DFT results

r2SCAN on HSE06 geometries gives a Pd$_{\mathrm{Al}}$ center in w-AlN (charge 0, spin 3/2, about C3v symmetry, nucleus: Al with 4 N at 1.87 to 1.90 Å, 3.11 Å from the atom with the most spin, mean of 3 alike) a ²⁷Al quadrupolar coupling constant of 2.43 MHz and a N↑ − N↓ in the atom's Voronoi cell of 0.006 electrons. hybrid DFT (HSE06) gives a Mg$_{\mathrm{Al}}$-F$_{\mathrm{O}}$ pair in theta-Al$_2$O$_3$ in C2/m, monoclinic (charge -1, spin 1/2, on the O site with 3 Al at a mean 1.83 Å and the Al site with 6 O at a mean 1.93 Å, about C1 symmetry, nucleus: Al with 6 O at 1.78 to 2.04 Å, 3.23 Å from the atom with the most spin) (remark: this charge is never the stable one) a ²⁷Al quadrupolar coupling constant of -8.48 MHz, an asymmetry parameter η of 0.56, a N↑ − N↓ in the atom's Voronoi cell of 0.014 electrons, a s-orbital spin population in the atom's PAW sphere of 0.008 electrons, a p-orbital spin population in the atom's PAW sphere of 0.005 electrons and a d-projected spin magnetization within the atom's PAW sphere of 0.002 electrons.